DFT results

r2SCAN+U gives Co$_{3}$ReO$_{6}$ in P$\bar{1}$, No. 2 a net magnetic moment μ of 0.00 Bohr magnetons per atom. r2SCAN+rVV10 predicts that Cu$_{3}$VS$_{4}$ in I$\bar{4}$2m, No. 121 has a formation energy of -0.62 eV/atom. DFT-r2SCAN gives cubic double perovskite Sr$_{2}$CoIrO$_{6}$ a formation energy of -1.96 eV/atom. r2SCAN0 gives m-Li$_{2}$ZrO$_{3}$ an average volume per atom of 10.0 Å³/atom. HSE06+D3 gives SrBi$_{2}$Se$_{2}$S$_{2}$ in R$\bar{3}$m, No. 166 an average volume per atom of 26.6 Å³/atom. r2SCAN+D3 predicts that TaHS$_{2}$ in P6$_{3}$/mmc, No. 194 has a mass density of 6.77 g/cm^3 and an energy above the convex hull of competing phases of -104 meV atom⁻¹. DFT-r2SCAN predicts that Nb$_{2}$NiB$_{2}$H in P4/mbm, No. 127 has a net magnetic moment μ of 0.00 Bohr magnetons per atom. DFT-r2SCAN gives YMnPt in Pnma, No. 62 an average volume per atom of 20.2 Å³/atom. DFT-r2SCAN predicts that TbAuIn in P63/mmc (no spin) has a bulk modulus K of 86 GPa. r2SCAN+rVV10 predicts that AgInS$_{2}$ in R$\bar{3}$m, No. 166 has a shear modulus μ of 26 GPa and a Young's modulus (Y) of 70 GPa. DFT-r2SCAN gives CsTlTa$_{2}$O$_{6}$ in Imma, No. 74 a formation energy of -2.62 eV/atom. DFT-r2SCAN predicts that BiCuF$_{6}$ in P4$_{2}$/m, No. 84 has a net magnetic moment μ of 0.00 Bohr magnetons per atom. r2SCAN+rVV10 gives Hf$_{5}$Ge$_{3}$Te$_{4}$ in P$\bar{3}$m1, No. 164 a mass density of 9.11 g/cm^3, an energy above the convex hull of competing phases of 12 meV atom⁻¹, an atomization energy per atom of 5.48 eV/atom and a D(E$_{F}$) of 0.22 per eV per atom. DFT-PBE gives β-FeB in Pnma, No. 62 a computed E$_{g}$ of 0.00 eV. Experiment gives it a band gap of 0 eV (a metal, no gap). DFT-r2SCAN gives K2LiIrF6 in Fm-3m a mass density of 4.96 g/cm^3, an energy above the convex hull of competing phases of -6 meV atom⁻¹ and an atomization energy per atom of 4.14 eV/atom. DFT-r2SCAN predicts that Zr$_{4}$MoCoSi$_{2}$ in I4/mcm, No. 140 has an average volume per atom of 17.6 Å³/atom. r2SCAN+rVV10 gives V2MoO8 in P21/m a mass density of 3.81 g/cm^3, an energy above the convex hull of competing phases of 27 meV atom⁻¹ and an atomization energy per atom of 5.84 eV/atom. DFT-r2SCAN predicts that VFeCoBe in P4/nmm has an average volume per atom of 10.1 Å³/atom. r2SCAN+rVV10 gives RbCeTe$_{2}$ in R$\bar{3}$m, No. 166 a formation energy of -1.67 eV/atom. DFT-r2SCAN predicts that L12 CoNi3 in Pm-3m has a maximum local magnetic moment of 1.95 μ_B, a magnetization of 1.12 T, an unsigned degree of spin polarisation at E$_{F}$ of 77 % and an energy by which FM order is favored over the best competing order of 82.7 meV per magnetic atom. In the lab, Co0.25Ni0.75 (alloy, fcc, Fm-3m) shows a saturation moment per atom of 0.876 μB (298 K). In the lab, CoNi3 (Fm-3m) shows an ordered moment of 1.9 μB (for Co, neutron diffraction). HSEsol gives Ba$_{4}$As$_{3}$ in I$\bar{4}$3d, No. 220 an average volume per atom of 33.9 Å³/atom. DFT-PBE gives Ti$_{3}$Mo in Fm$\bar{3}$m, No. 225 an average volume per atom of 16.6 Å³/atom. DFT-PBEsol gives CsRb(SCN)2 in Pmm2 a net magnetic moment μ of 0.00 Bohr magnetons per atom. DFT-r2SCAN gives Ca$_{2}$Ti$_{3}$O$_{8}$ in C2/m, No. 12 a formation energy of -3.42 eV/atom.